{"formula": "Ca5Sr3Te8", "sg": "R-3m", "case": "at a temperature of 600 K", "xc": "r2SCAN+rVV10", "median mean free path Λ of thermal energy carriers [nm]": 17, "median group speed of heat-conducting phonon modes [km s⁻¹]": 1.9, "median lifetime of the phonons responsible for heat conduction [ps]": 8.7}